Calculations on Ge diffusion along the coincidence interface of Rh(111) with Ti-terminated TiN(111) (matched at 16:13 surface cells, rotated by 13.9°, TiN strained by -0.4% and -0.4%) with PBEsol (remark: the same calculation in r2SCAN missed its lab check; an idealized interface) yield a substitutional germanium energy relative to the most stable germanium state there of 0.00 eV.